DFT results

Within r²SCAN+D4, Tb2CBr2(0001) (R-3m) is found to have a surface energy of 0.1 J/m².